First-principles data

CO on Al-terminated D0₂₃-ZrAl$_3$(110) by rev-vdW-DF2 → shortest bond from adsorbate C to surface Zr 2.21 Å, C-O bond length within the adsorbate 1.18 Å